First-principles data

Formula & Symmetry & System & lab value & Method & Remark & Result \\
\hline
BiTaN2S & P-6m2, hexagonal & neutral nitrogen monovacancy (V_N) (4-fold site), 30-atom supercell, elemental reference states & - & DFT-PBEsol & - & E_f 0.35 eV \\
Ta5W3 & Im-3m, cubic & - & - & DFT-PBE & - & lattice parameter a 6.524 Å; mass per unit volume 17.42 g/cc; nearest-neighbor distance averaged over all atoms 2.825 Å; average distance between Ta and its 8 nearest neighbours 2.825 Å \\
Sc2GaAlO6 & R3, rhombohedral & zinc dopant on a gallium site (Zn_Ga), 1 in every 4 substituted & - & DFT-PBEsol & - & ΔE_sub 3.02 eV \\
aluminium thiophosphate & I222, orthorhombic & iodine dopant on a sulfur site (I_S), 25% I-doped & - & DFT-HSE06 & doubtful: a missing or small moment may come from starting with too little spin, or none & calculated widest band gap in the vicinity of the Fermi level 2.215 eV; calculated E_gap (HOMO-LUMO) 0.000 eV; net spin magnetic moment per cell 0.036 μ_B; max. atomic spin moment m_s 0.009 μ_B \\
MgZnO2 & - & (001) film, about 11 Å thick, with Cu for the outermost Zn & - & DFT-PBE & - & density of states within about 0.2 eV of the Fermi energy 0.218 states/eV per atom \\
LaY2NbO7 & Cmcm & - & - & DFT-PBEsol & - & directionally averaged hole effective mass (harmonic mean) 1.916 m₀ \\
LaIrP & I41md & (110) surface, 4.4 Å film & - & DFT-r2SCAN & doubtful: it includes the strain energy of another functional's geometry & specific surface energy 1.13 J m-2 \\
Fe2CoAu & Pmmm & (110) surface, 6.5 Å film & - & PET-OMat-S (machine-learned potential) & - & specific surface energy 1.53 J m-2 \\
SnSi2Ge3 & I-4m2 & neutral Si vacancy, 30-atom cell & - & DFT-PBEsol & - & average outward relaxation of the first-neighbor shell around the defect -0.430 Å; max. displacement of host atoms 0.607 Å \\
Ti3CN2(100) surface & C2/m, monoclinic & film thickness 9.0 Å & - & DFT (LDA) & - & density of states within about 0.2 eV of the Fermi energy 0.427 states/eV per atom \\
Hf2TaS5Se & P3m1, trigonal & neutral tantalum antisite on the hafnium site (Ta_Hf) (site 2 of 2), 36-atom host supercell & - & PBE+D3(BJ) & - & density of states within about 0.4 eV of the Fermi energy 0.307 states/eV per atom \\
MgIn & P4/mmm, tetragonal & - & a = 3.24, c = 4.38 Å (L1_0 (AuCu type)) & DFT-PBEsol & - & lattice parameter a 3.204 Å; unit cell dimension c 4.368 Å; mass per unit volume 5.151 g/cc; nearest-neighbor distance averaged over all atoms 3.147 Å; shortest nearest-neighbor distance 3.147 Å \\